Computed values

| Formula | Space group | Case | Method | Result |
|---|---|---|---|---|
| β-gallium oxide | - | In_Ga-Be_Ga associate | HSE06 | binding energy for Fermi level at the host's own trapped hole's level (> 0 is attractive) 0.05 eV; binding energy for Fermi level in the middle of the gap (> 0 is attractive) 0.08 eV; binding energy for Fermi level at the conduction band minimum (> 0 is attractive) 0.08 eV; binding energy for neutral pair from neutral constituents (> 0 is attractive) 0.04 eV |
| Sr2MgAs2 | No. 36 | Fe_Mg | r2SCAN+rVV10 with HSE06 band edges | unpaired electron number in the q = +1 state 5; unpaired electron number in the q = 0 state 4; unpaired electron number in the q = -1 state 3 |